Computed values

[PBE+D3(BJ)] gamma-indium monoselenide in R3m, sheet, 2-layer slab: ionization potential = 5.6 eV
[GGA-PBEsol] Cu3Co7 in Amm2, Ni atom occupying a Co lattice site (Ni_Co) (site 6 of 7), doped with 14.3% nickel: length of lattice vector a = 4.020 Å, unit-cell parameter b = 2.456 Å, lattice parameter c = 21.57 Å, average distance from the dopant site to its 12 nearest neighbors = 2.478 Å, change in cell volume per atom = 0.023 %
[LDA] Zr2HfCN2 in Imm2: mean density of states in a window of roughly ±0.2 eV centred on EF = 0.283 states/eV per atom
[HSE06@PBE] LaYTaNbO8 in C2: calculated band gap = 5.7 eV
[GGA-PBE] MgAu, (110) film, thickness ≈ 9 Å, Cu substituted for the outermost Au: work function φ = 3.5 eV
[r²SCAN] Zr3CN2 in Immm, (010) surface, 6.9 Å film: work function φ = 2.4 eV
[GGA-PBE] GaAlSc2InYN6 in C2: Ga–neighbour distance averaged over the 6 closest atoms = 2.256 Å
[GGA-PBEsol] In3Ga2P2As3 in R3m, (11-20) surface, 8.2 Å film: conduction band minimum below the vacuum level = 4.0 eV